DFT results

r2SCAN meta-GGA predicts that a Ga atom (with a share of the trapped electrons; neighbours O at 1.93, 2.02, 2.04 and 2.09 Å; nearest metal In at 2.76 Å; 3.01 Å from the defect) at interstitial H (charge -1; as a hydroxyl; nearest metals Zn at 2.3 Å, Zn at 2.5 Å, In at 2.6 Å, In at 2.6 Å and Ga at 3.0 Å) in a-InGaZnO$_4$ obtained at a quenching rate of 3 K ps⁻¹ (remark: not checked against measurements; a learned potential made the glass; it may ionize in a larger cell; metals trap two of the electrons, and in HSE06 such forms are almost never as stable as charge +1; without the cell's charged background, about 0.2 eV higher per unit of positive charge; with the core hole its sign may differ) has an initial-state gallium 1s core-electron binding energy minus its mean value in the film without defects of 0.13 eV and a Ga 1s binding energy shift without final-state effects, relative to the same atom in the absence of the defect of -0.07 eV.
r2SCAN meta-GGA gives a Ga atom (neighbours O at 1.93, 1.97, 1.98 and 2.00 Å; H at 1.62 Å; nearest metal Ga at 2.99 Å; 1.62 Å from the defect) at an O vacancy holding one H (charge -1; as H on metal; the missing O was bonded to 3 Ga; nearest metals Ga at 1.6 Å, In at 1.8 Å, Ga at 2.1 Å, Ga at 3.1 Å and Ga at 3.4 Å) in amorphous indium-gallium oxide (1:5 In:Ga) (remark: not checked against measurements; a learned potential made the glass; metals trap two of the electrons, and in HSE06 such forms are almost never as stable as charge +1; without the cell's charged background, about 0.2 eV higher per unit of positive charge; with the core hole its sign may differ) an initial-state gallium 1s core-electron binding energy minus its mean value in the film without defects of 0.37 eV and a Ga 1s binding energy shift without final-state effects, relative to the same atom in the absence of the defect of 0.03 eV.
r2SCAN meta-GGA predicts that a Ga atom (bonded to 4 O; 3.33 Å from the defect) at interstitial H (charge -1; as H on metal; nearest metals Ga at 1.5 Å, Ga at 1.9 Å, Ga at 2.9 Å, Ga at 3.2 Å and Ga at 3.3 Å) in amorphous Ga2O3 (remark: not checked against measurements; a learned potential made the glass; usually not the lowest form at this charge; without the cell's charged background, about 0.2 eV higher per unit of positive charge; with the core hole its sign may differ) has an initial-state gallium 1s core-electron binding energy minus its mean value in the film without defects of 0.04 eV and a Ga 1s binding energy shift without final-state effects, relative to the same atom in the absence of the defect of 0.14 eV.
r2SCAN meta-GGA predicts that a Ga atom (bonded to 4 O; 2.54 Å from the defect) at an O vacancy holding one H (charge -1; as H on metal; the missing O was bonded to 1 In and 2 Ga; nearest metals In at 1.5 Å, Ga at 1.7 Å, Ga at 2.7 Å, Ga at 3.5 Å and In at 3.7 Å) in amorphous In-Ga oxide (In:Ga = 1:1) (remark: not checked against measurements; a learned potential made the glass; metals trap two of the electrons, and in HSE06 such forms are almost never as stable as charge +1; without the cell's charged background, about 0.2 eV higher per unit of positive charge; with the core hole its sign may differ) has an initial-state gallium 1s core-electron binding energy minus its mean value in the film without defects of -0.15 eV and a Ga 1s binding energy shift without final-state effects, relative to the same atom in the absence of the defect of -0.22 eV.
r2SCAN meta-GGA predicts that a Ga atom (bonded to 4 O; 3.34 Å from the defect) at interstitial H (charge +1; as a hydroxyl; nearest metals Zn at 2.5 Å, In at 2.7 Å, Zn at 2.8 Å, Ga at 3.0 Å and Zn at 3.0 Å) in amorphous phase of In-Ga-Zn-O with 1:3:2 cation stoichiometry (remark: not checked against measurements; a learned potential made the glass; without the cell's charged background, about 0.2 eV higher per unit of positive charge; with the core hole its sign may differ) has an initial-state gallium 1s core-electron binding energy minus its mean value in the film without defects of -0.04 eV and a Ga 1s binding energy shift without final-state effects, relative to the same atom in the absence of the defect of 0.05 eV.
r2SCAN meta-GGA gives a Ga atom (bonded to 5 O; 3.79 Å from the defect) at an O vacancy holding two H (charge 0; as two H on metals; the missing O was bonded to 4 Ga; nearest metals Ga at 1.6 Å, Ga at 2.1 Å, Ga at 2.3 Å, Ga at 2.3 Å and Ga at 3.2 Å) in amorphous In-Ga oxide (In:Ga = 1:2) (remark: not checked against measurements; a learned potential made the glass; with the core hole its sign may differ) an initial-state gallium 1s core-electron binding energy minus its mean value in the film without defects of -0.07 eV and a Ga 1s binding energy shift without final-state effects, relative to the same atom in the absence of the defect of -0.05 eV.
r2SCAN meta-GGA gives a Ga atom (bonded to 4 O; 3.80 Å from the defect) at an O vacancy (charge 0; the missing O was bonded to 1 In and 1 Ga; nearest metals Ga at 1.6 Å, In at 1.7 Å, Ga at 2.8 Å, Zn at 3.0 Å and Ga at 3.7 Å) in amorphous phase of In-Ga-Zn-O with 1:4:1 cation stoichiometry (remark: not checked against measurements; a learned potential made the glass; with the core hole its sign may differ) an initial-state gallium 1s core-electron binding energy minus its mean value in the film without defects of -0.03 eV and a Ga 1s binding energy shift without final-state effects, relative to the same atom in the absence of the defect of 0.01 eV.
r2SCAN meta-GGA predicts that a Ga atom (bonded to 4 O; to 5 O without the defect; 3.07 Å from the defect) at an O vacancy holding two H (charge 0; as two H on metals; the missing O was bonded to 2 In and 1 Ga; nearest metals In at 1.8 Å, Ga at 2.1 Å, In at 2.4 Å, Ga at 3.1 Å and Zn at 3.4 Å) in amorphous phase of In-Ga-Zn-O with 3:1:2 cation stoichiometry (remark: not checked against measurements; a learned potential made the glass; includes a lasting rearrangement of the glass; with the core hole its sign may differ) has an initial-state gallium 1s core-electron binding energy minus its mean value in the film without defects of 0.41 eV and a Ga 1s binding energy shift without final-state effects, relative to the same atom in the absence of the defect of 0.10 eV.
r2SCAN meta-GGA gives a Ga atom (bonded to 6 O; 3.69 Å from the defect) at interstitial H (charge +1; as a hydroxyl; nearest metals Ga at 2.5 Å, Ga at 2.6 Å, Ga at 2.6 Å, In at 2.8 Å and In at 2.9 Å) in amorphous indium-gallium oxide (2:1 In:Ga) (remark: not checked against measurements; a learned potential made the glass; without the cell's charged background, about 0.2 eV higher per unit of positive charge; with the core hole its sign may differ) an initial-state gallium 1s core-electron binding energy minus its mean value in the film without defects of -0.12 eV and a Ga 1s binding energy shift without final-state effects, relative to the same atom in the absence of the defect of 0.00 eV.
r2SCAN meta-GGA predicts that a Ga atom (bonded to 4 O; 3.98 Å from the defect) at an O vacancy (charge 0; the missing O was bonded to 3 Ga; nearest metals Ga at 1.6 Å, Ga at 1.7 Å, Ga at 2.4 Å, Ga at 2.8 Å and Zn at 3.1 Å) in amorphous gallium-zinc oxide (2:1 Ga:Zn) (remark: not checked against measurements; a learned potential made the glass; includes a lasting rearrangement of the glass; with the core hole its sign may differ) has an initial-state gallium 1s core-electron binding energy minus its mean value in the film without defects of -0.63 eV and a Ga 1s binding energy shift without final-state effects, relative to the same atom in the absence of the defect of -0.11 eV.
r2SCAN meta-GGA predicts that a Ga atom (with a share of the trapped electrons; neighbours O at 1.88, 1.89 and 1.99 Å; nearest metal In at 2.80 Å; 1.66 Å from the defect) at an O vacancy (charge 0; the missing O was bonded to 2 In, 1 Ga and 1 Zn; nearest metals Ga at 1.7 Å, In at 2.0 Å, In at 2.2 Å, Zn at 2.2 Å and Zn at 3.1 Å) in amorphous phase of In-Ga-Zn-O with 2:1:1 cation stoichiometry (remark: not checked against measurements; a learned potential made the glass; it may ionize in a larger cell; with the core hole its sign may differ) has an initial-state gallium 1s core-electron binding energy minus its mean value in the film without defects of 0.44 eV and a Ga 1s binding energy shift without final-state effects, relative to the same atom in the absence of the defect of 0.11 eV.
r2SCAN meta-GGA gives a Ga atom (bonded to 4 O; 3.71 Å from the defect) at interstitial H (charge -1; as H on metal; nearest metals Ga at 1.8 Å, In at 2.0 Å, Ga at 2.8 Å, Ga at 3.0 Å and Ga at 3.2 Å) in amorphous In-Ga-Zn oxide (In:Ga:Zn = 2:3:1) (remark: not checked against measurements; a learned potential made the glass; usually not the lowest form at this charge; without the cell's charged background, about 0.2 eV higher per unit of positive charge; with the core hole its sign may differ) an initial-state gallium 1s core-electron binding energy minus its mean value in the film without defects of -0.56 eV and a Ga 1s binding energy shift without final-state effects, relative to the same atom in the absence of the defect of 0.01 eV.
r2SCAN meta-GGA predicts that a Ga atom (bonded to 4 O; 2.89 Å from the defect) at interstitial H (charge +1; as a hydroxyl; nearest metals Zn at 2.4 Å, In at 2.6 Å, In at 2.7 Å, Zn at 2.8 Å and Ga at 2.9 Å) in amorphous In-Ga-Zn oxide (In:Ga:Zn = 2:2:1) (remark: not checked against measurements; a learned potential made the glass; without the cell's charged background, about 0.2 eV higher per unit of positive charge; with the core hole its sign may differ) has an initial-state gallium 1s core-electron binding energy minus its mean value in the film without defects of 0.24 eV and a Ga 1s binding energy shift without final-state effects, relative to the same atom in the absence of the defect of -0.17 eV.
r2SCAN meta-GGA predicts that a Ga atom (bonded to 5 O; 3.57 Å from the defect) at an O vacancy holding one H (charge -1; as H on metal; the missing O was bonded to 3 Ga; nearest metals Ga at 1.5 Å, Ga at 1.7 Å, Ga at 1.9 Å, Ga at 3.3 Å and Ga at 3.5 Å) in amorphous gallium-zinc oxide (5:1 Ga:Zn) (remark: not checked against measurements; a learned potential made the glass; metals trap two of the electrons, and in HSE06 such forms are almost never as stable as charge +1; without the cell's charged background, about 0.2 eV higher per unit of positive charge; with the core hole its sign may differ) has an initial-state gallium 1s core-electron binding energy minus its mean value in the film without defects of -0.09 eV and a Ga 1s binding energy shift without final-state effects, relative to the same atom in the absence of the defect of -0.15 eV.
r2SCAN meta-GGA gives a Ga atom (bonded to 4 O; 3.99 Å from the defect) at interstitial H (charge +1; as a hydroxyl; nearest metals Ga at 2.4 Å, Ga at 2.4 Å, Ga at 2.9 Å, Ga at 3.1 Å and Ga at 3.7 Å) in amorphous gallium-zinc oxide (1:1 Ga:Zn) (remark: not checked against measurements; a learned potential made the glass; without the cell's charged background, about 0.2 eV higher per unit of positive charge; with the core hole its sign may differ) an initial-state gallium 1s core-electron binding energy minus its mean value in the film without defects of 0.08 eV and a Ga 1s binding energy shift without final-state effects, relative to the same atom in the absence of the defect of 0.07 eV.
r2SCAN meta-GGA predicts that a Ga atom (bonded to 4 O; 3.04 Å from the defect) at interstitial H (charge -1; as a hydroxyl; nearest metals Zn at 2.5 Å, In at 2.5 Å, Zn at 2.6 Å, Zn at 2.6 Å and In at 2.7 Å) in amorphous phase of In-Ga-Zn-O with 1:1:4 cation stoichiometry (remark: not checked against measurements; a learned potential made the glass; it may ionize in a larger cell; metals trap two of the electrons, and in HSE06 such forms are almost never as stable as charge +1; includes a lasting rearrangement of the glass; without the cell's charged background, about 0.2 eV higher per unit of positive charge; with the core hole its sign may differ) has an initial-state gallium 1s core-electron binding energy minus its mean value in the film without defects of -0.26 eV and a Ga 1s binding energy shift without final-state effects, relative to the same atom in the absence of the defect of 0.03 eV.
r2SCAN meta-GGA predicts that a Ga atom (bonded to 4 O; 3.71 Å from the defect) at interstitial H (charge -1; as H on metal; nearest metals Zn at 1.5 Å, In at 2.0 Å, In at 3.3 Å, Zn at 3.6 Å and In at 3.7 Å) in amorphous phase of In-Ga-Zn-O with 1:1:2 cation stoichiometry (remark: not checked against measurements; a learned potential made the glass; usually not the lowest form at this charge; includes a lasting rearrangement of the glass; without the cell's charged background, about 0.2 eV higher per unit of positive charge; with the core hole its sign may differ) has an initial-state gallium 1s core-electron binding energy minus its mean value in the film without defects of 0.17 eV and a Ga 1s binding energy shift without final-state effects, relative to the same atom in the absence of the defect of -0.14 eV.
r2SCAN meta-GGA gives a Ga atom (bonded to 4 O; 2.84 Å from the defect) at an O vacancy (charge +2; the missing O was bonded to 2 In, 1 Ga and 1 Zn; nearest metals Zn at 2.5 Å, In at 2.8 Å, Ga at 2.8 Å, In at 3.3 Å and In at 3.5 Å) in amorphous phase of In-Ga-Zn-O with 3:2:1 cation stoichiometry (remark: not checked against measurements; a learned potential made the glass; includes a lasting rearrangement of the glass; without the cell's charged background, about 0.2 eV higher per unit of positive charge; with the core hole its sign may differ) an initial-state gallium 1s core-electron binding energy minus its mean value in the film without defects of 0.44 eV and a Ga 1s binding energy shift without final-state effects, relative to the same atom in the absence of the defect of 0.51 eV.
r2SCAN meta-GGA gives a Ga atom (neighbours O at 1.81, 1.87, 1.93 and 1.98 Å; H at 1.83 Å; nearest metal In at 3.01 Å; 1.83 Å from the defect) at an O vacancy holding one H (charge +1; as H on metal; the missing O was bonded to 1 In, 1 Ga and 2 Zn; nearest metals Ga at 1.8 Å, Zn at 2.0 Å, In at 2.1 Å, Zn at 2.7 Å and Zn at 3.0 Å) in amorphous phase of In-Ga-Zn-O with 5:1:6 cation stoichiometry (remark: not checked against measurements; a learned potential made the glass; without the cell's charged background, about 0.2 eV higher per unit of positive charge; with the core hole its sign may differ) an initial-state gallium 1s core-electron binding energy minus its mean value in the film without defects of 0.37 eV and a Ga 1s binding energy shift without final-state effects, relative to the same atom in the absence of the defect of 0.56 eV.
r2SCAN meta-GGA gives a Ga atom (bonded to 4 O; 3.19 Å from the defect) at interstitial H (charge -1; as a hydroxyl; nearest metals In at 2.5 Å, In at 2.5 Å, In at 2.8 Å, In at 3.0 Å and In at 3.1 Å) in amorphous indium-gallium oxide (3:1 In:Ga) (remark: not checked against measurements; a learned potential made the glass; it may ionize in a larger cell; metals trap two of the electrons, and in HSE06 such forms are almost never as stable as charge +1; includes a lasting rearrangement of the glass; without the cell's charged background, about 0.2 eV higher per unit of positive charge; with the core hole its sign may differ) an initial-state gallium 1s core-electron binding energy minus its mean value in the film without defects of 0.37 eV and a Ga 1s binding energy shift without final-state effects, relative to the same atom in the absence of the defect of -0.02 eV.